Computed values

compound & case & theory & remark & ¹⁷O NMR quadrupolar coupling parameter C_Q [MHz] \\
\hline
InGaZnO$_4$ (amorphous) & O atom (bonded to 2 In, 1 Ga and 1 Zn; 3.65 Å from the defect) at an O vacancy (charge +2; the missing O was bonded to 3 In and 1 Ga; nearest metals Ga at 2.1 Å, In at 2.3 Å, In at 2.4 Å, In at 2.5 Å and Zn at 3.1 Å) & LAK on r2SCAN geometries & such values missed their lab check; a learned potential made the glass; includes a lasting rearrangement of the glass & -3.11 \\